an NbOI2-type monolayer of TaOI2, relaxed from a polar start / r²SCAN+rVV10 (remark: it has no polar well) / lattice constant along the metal-oxygen chain axis: 3.867 Å / lattice constant along the halogen-bridged axis: 7.442 Å / metal dimerization (long minus short metal-metal distance across the halogen bridges): 1.322 Å
NbOI₂-type monolayer TaOBrI oriented with Br above and I below, relaxed from a polar start / DFT (PBEsol) (remark: not checked against measurements; it has no polar well) / lattice constant along the metal-oxygen chain axis: 3.853 Å / lattice constant along the halogen-bridged axis: 7.183 Å / thickness between its outer atomic planes: 4.39 Å / metal dimerization (long minus short metal-metal distance across the halogen bridges): 1.149 Å / electrostatic potential step (vacuum above minus below): -0.559 V